First-principles data

Formula & Space group & System & Method & Work function φ [eV] & experiment \\
\hline
Mo2Tc(1 1 2) surface & I4/mmm, no. 139 & - & r2SCAN+rVV10 & 3.98 & - \\
LiCo3Ni4Si14(1 0 2) surface & C2/m, no. 12 & no spin & DFT-r2SCAN & 4.48 & - \\
Zr6In2N(3 1 1) surface & Fm-3m, no. 225 & - & DFT-r2SCAN & 3.65 & - \\
NaCl-type dysprosium monobismuthide(1 0 0) surface & - & - & DFT-r2SCAN & 3.98 & - \\
AlB2-type VB2 & P6/mmm & (11-22) surface & DFT-r2SCAN & 4.69 & VB2 (P6/mmm): work function 3.95 eV (thermionic constant term, thermionic emission) \\
Co2Pt(3 1 0) surface & Cmcm, no. 63 & - & DFT-r2SCAN & 4.94 & - \\
Nb3Cu(1 0 4) surface & P4/nmm, no. 129 & - & DFT-r2SCAN & 4.44 & - \\
Mo10Re3Al(0 0 1) surface & P4/mmm, no. 123 & - & DFT-r2SCAN & 4.28 & - \\
CaCu2Si2 & I4/mmm & (112) surface & DFT-r2SCAN & 4.28 & - \\
VB4(0 1 0) surface & Immm, no. 71 & - & DFT-r2SCAN & 5.39 & - \\
Sc5Ta2B13(1 5 1) surface & Cmcm, no. 63 & - & DFT-r2SCAN & 3.85 & - \\
CaNiCuP2(1 0 3) surface & P4/nmm, no. 129 & no spin & DFT-r2SCAN & 3.86 & - \\